First-principles data

r²SCAN+rVV10 gives a surface Ti atom (bonded to 5 N, and to F of the adsorbate; 0.1 Å above the adsorbate-free surface's top heavy atom) beside reacted hexafluorobutadiene (split into C4F5 (on Ti) and F (on Ti)) on bare TiN(100) (coverage 0.86 per nm²) (remark: other products may be lower) a shortest bond length Ti-N of 2.12 Å, a longest bond length Ti-N of 2.26 Å and a bond length Ti-F (to the adsorbate) of 1.81 Å.